DFT results

With r²SCAN, we obtain for Ba3GaO5 (barium gallium oxide) [I4/mcm, no. 140] an E_f of -2.50 eV/atom.
With r2SCAN+D4, we obtain for La6P2SeS3 [C2, no. 5] an E_f of -2.30 eV/atom.
With r²SCAN, we obtain for Hg3STe2 [Cc, no. 9] an E_f of -0.19 eV/atom.
With LDA, we obtain for Mo2S2SeTe [P3m1, no. 156] an E_f of -0.56 eV/atom.